{"compound": "La2AuZn4Al3", "space_group": "P-4m2", "method": "DFT-r2SCAN", "a [Å]": 4.331, "lattice parameter c [Å]": 10.70}
{"compound": "CrPt12Pd3", "space_group": "P4/mmm, no. 123", "method": "DFT-r2SCAN", "a [Å]": 3.916, "lattice parameter c [Å]": 15.72}
{"compound": "TiBiAl2O6", "space_group": "R3, no. 146", "method": "DFT-r2SCAN", "a [Å]": 5.189, "lattice parameter c [Å]": 13.28}
{"compound": "LuSBr", "space_group": "Pmmn, no. 59", "method": "r²SCAN+D3(BJ)", "a [Å]": 3.931, "b-axis lattice constant [Å]": 5.257, "lattice parameter c [Å]": 8.038}
{"compound": "CuNi2TeO6", "space_group": "R3, no. 146", "system": "substitutional Bi impurity at the Cu site, 1 of 4 replaced", "method": "DFT-r2SCAN", "a [Å]": 5.196, "lattice parameter c [Å]": 14.26, "average distance from the impurity site to the 3 nearest atoms [Å]": 2.230, "relative change in mean atomic volume [%]": 6.449}
{"compound": "InSiTe3", "space_group": "P-31m, no. 162", "method": "r²SCAN+rVV10", "a [Å]": 7.084, "lattice parameter c [Å]": 7.226, "density ρ [g/cc]": 5.559, "average distance from each atom to its closest neighbor [Å]": 2.572, "mean bond length at the Si site for 4-fold coordination [Å]": 2.461}
{"compound": "CoPt3Ni2Si6", "space_group": "P4mm, no. 99", "system": "substitutional Li impurity at the Ni site (site 1 of 2), 1 of 8 replaced", "method": "DFT-r2SCAN", "a [Å]": 3.303, "lattice parameter c [Å]": 14.45, "average distance from the impurity site to the 10 nearest atoms [Å]": 2.587, "relative change in mean atomic volume [%]": 0.808}
{"compound": "AuBi2As", "space_group": "R3m", "system": "Sn substituting for Bi (site 1 of 2), 25% Sn", "method": "DFT-r2SCAN", "a [Å]": 3.994, "lattice parameter c [Å]": 22.44, "average distance from the impurity site to the 6 nearest atoms [Å]": 2.852, "relative change in mean atomic volume [%]": -1.774}
{"compound": "MgMn2Pd5", "space_group": "I4/mmm, no. 139", "method": "DFT-r2SCAN", "a [Å]": 4.064, "lattice parameter c [Å]": 14.55}
{"compound": "Ca2Ni4AlSi3", "space_group": "C222, no. 21", "system": "substitutional Sb impurity at the Si site (4-fold site), 1 of 9 replaced", "method": "DFT-r2SCAN", "a [Å]": 5.646, "b-axis lattice constant [Å]": 5.661, "lattice parameter c [Å]": 9.772, "average distance from the impurity site to the 4 nearest atoms [Å]": 2.537, "relative change in mean atomic volume [%]": 2.372}
{"compound": "MnFe2Pt2Ni", "space_group": "P2/m, no. 10", "system": "substitutional Ag impurity at the Pt site, 1 of 16 replaced", "method": "DFT-r2SCAN", "a [Å]": 2.807, "b-axis lattice constant [Å]": 2.807, "lattice parameter c [Å]": 10.20, "average distance from the impurity site to the 12 nearest atoms [Å]": 2.752, "relative change in mean atomic volume [%]": 0.370}
{"compound": "Ba4Ir2O9", "space_group": "P-3m1, no. 164", "method": "DFT-r2SCAN", "a [Å]": 5.855, "lattice parameter c [Å]": 8.044}
{"compound": "ordered Mg0.5Zn0.5Pd", "space_group": "P4/mmm, no. 123", "method": "DFT-r2SCAN", "a [Å]": 2.967, "lattice parameter c [Å]": 6.729}
{"compound": "HfW4O12", "space_group": "I4/mmm, no. 139", "system": "substitutional Mo impurity at the W site, 1 of 16 replaced", "method": "DFT-r2SCAN", "a [Å]": 7.605, "lattice parameter c [Å]": 7.283, "average distance from the impurity site to the 6 nearest atoms [Å]": 1.965, "relative change in mean atomic volume [%]": 0.000}
{"compound": "tetragonal spinel GeCu2O4", "system": "substitutional P impurity at the O site, 1 of 16 replaced", "method": "DFT-r2SCAN", "a [Å]": 5.619, "lattice parameter c [Å]": 10.17, "average distance from the impurity site to the 3 nearest atoms [Å]": 2.188, "relative change in mean atomic volume [%]": 5.808}
{"compound": "ordered Mg2PdGa0.5Al0.5", "space_group": "P-6m2, no. 187", "system": "substitutional In impurity at the Pd site (next to 3 Al and 8 Mg), 1 of 8 replaced", "method": "DFT-r2SCAN", "a [Å]": 4.433, "lattice parameter c [Å]": 8.635, "average distance from the impurity site to the 11 nearest atoms [Å]": 2.932, "relative change in mean atomic volume [%]": 2.153}
{"compound": "CoPtNi3Al3", "space_group": "Amm2", "method": "DFT-r2SCAN", "a [Å]": 2.782, "b-axis lattice constant [Å]": 8.231, "lattice parameter c [Å]": 8.365, "density ρ [g/cc]": 8.861, "average distance from each atom to its closest neighbor [Å]": 2.458, "mean bond length at the Co site for 14-fold coordination [Å]": 2.677}
{"compound": "ordered In0.25Ga0.75Te0.75Se0.25", "space_group": "P3m1, no. 156", "system": "substitutional Bi impurity at the Se site, 1 of 4 replaced", "method": "r²SCAN+D3(BJ)", "a [Å]": 4.098, "lattice parameter c [Å]": 16.90, "average distance from the impurity site to the 3 nearest atoms [Å]": 2.816, "relative change in mean atomic volume [%]": 1.139}
{"compound": "ordered Cd0.75Hg0.25S0.75Se0.25", "space_group": "Amm2, no. 38", "system": "substitutional As impurity at the Se site, 1 of 4 replaced", "method": "DFT-r2SCAN", "a [Å]": 4.160, "b-axis lattice constant [Å]": 8.430, "lattice parameter c [Å]": 12.02, "average distance from the impurity site to the 4 nearest atoms [Å]": 2.585, "relative change in mean atomic volume [%]": -0.170}
{"compound": "Fe2Co2Al7", "space_group": "C2/m, no. 12", "method": "DFT-r2SCAN", "a [Å]": 6.104, "b-axis lattice constant [Å]": 7.573, "lattice parameter c [Å]": 6.449, "density ρ [g/cc]": 4.772, "average distance from each atom to its closest neighbor [Å]": 2.413, "β (conventional cell) [deg]": 102.4}
{"compound": "cubic caesium lead bromide", "space_group": "Pm-3m, no. 221", "method": "DFT-HSE06", "a [Å]": 5.961, "density ρ [g/cc]": 4.545, "average distance from each atom to its closest neighbor [Å]": 3.228, "mean bond length at the Cs site for 12-fold coordination [Å]": 4.215, "experiment": "a = 5.874 Å (perovskite, high-temperature form); CsPbBr3 (orthorhombic, Pnma): density 4.86 g/cm³"}
{"compound": "Y3AuAl3Ge2", "space_group": "P-62m, no. 189", "method": "DFT-r2SCAN", "a [Å]": 7.040, "lattice parameter c [Å]": 4.252, "density ρ [g/cc]": 6.277, "average distance from each atom to its closest neighbor [Å]": 2.784, "shortest interatomic distance [Å]": 2.695}
{"compound": "Ba3Ta2O8", "space_group": "R-3m", "system": "Zr substituting for Ta, 1 in 4", "method": "DFT-r2SCAN", "a [Å]": 6.084, "lattice parameter c [Å]": 21.46, "average distance from the impurity site to the 4 nearest atoms [Å]": 1.949, "relative change in mean atomic volume [%]": 0.897}
{"compound": "hexagonal LaH3O3", "method": "DFT-HSE06", "a [Å]": 6.579, "lattice parameter c [Å]": 3.831, "density ρ [g/cc]": 4.392, "average distance from each atom to its closest neighbor [Å]": 1.188, "shortest interatomic distance [Å]": 0.959, "experiment": "a = 6.523, c = 3.855 Å (hexagonal), density 4.44 g/cm³"}
{"compound": "TiBr2I", "space_group": "Ama2", "method": "rVV10", "a [Å]": 6.089, "b-axis lattice constant [Å]": 6.628, "lattice parameter c [Å]": 12.11}
{"compound": "Zr3PtPd2Al3", "space_group": "P31m, no. 157", "system": "substitutional Au impurity at the Pd site, 1 of 6 replaced", "method": "DFT-r2SCAN", "a [Å]": 6.815, "lattice parameter c [Å]": 3.986, "average distance from the impurity site to the 9 nearest atoms [Å]": 2.807, "relative change in mean atomic volume [%]": 0.489}
{"compound": "LaMn2Rh3", "space_group": "P6/mmm", "method": "DFT-r2SCAN", "a [Å]": 5.527, "lattice parameter c [Å]": 3.978}
{"compound": "Ti2WTa2C5", "space_group": "R3m, no. 160", "method": "DFT-r2SCAN", "a [Å]": 3.106, "lattice parameter c [Å]": 37.99}
{"compound": "KNa2Au3As2", "space_group": "R-3m", "system": "Sr substituting for Na, 1 in 8", "method": "DFT-r2SCAN", "a [Å]": 5.842, "lattice parameter c [Å]": 19.64, "average distance from the impurity site to the 14 nearest atoms [Å]": 3.448, "relative change in mean atomic volume [%]": 0.656}
{"compound": "orthorhombic calcium hafnium oxide", "system": "substitutional S impurity at the O site (next to 2 Ca and 2 Hf), 1 of 24 replaced", "method": "DFT-r2SCAN", "a [Å]": 5.710, "b-axis lattice constant [Å]": 8.208, "lattice parameter c [Å]": 5.590, "average distance from the impurity site to the 4 nearest atoms [Å]": 2.544, "relative change in mean atomic volume [%]": 3.191}
{"compound": "Ga2AlAs3", "space_group": "R3, no. 146", "system": "substitutional Sn impurity at the Al site (site 1 of 2), 1 of 8 replaced", "method": "DFT-r2SCAN", "a [Å]": 6.965, "lattice parameter c [Å]": 19.84, "average distance from the impurity site to the 4 nearest atoms [Å]": 2.632, "relative change in mean atomic volume [%]": 1.578}
{"compound": "In2CrTeO8", "space_group": "Cmmm, no. 65", "system": "substitutional N impurity at the O site (next to 1 Cr), 1 of 16 replaced", "method": "DFT-r2SCAN", "a [Å]": 6.599, "b-axis lattice constant [Å]": 6.862, "lattice parameter c [Å]": 6.243, "mean shortest interatomic distance from the doping site [Å]": 1.624, "relative change in mean atomic volume [%]": 0.441}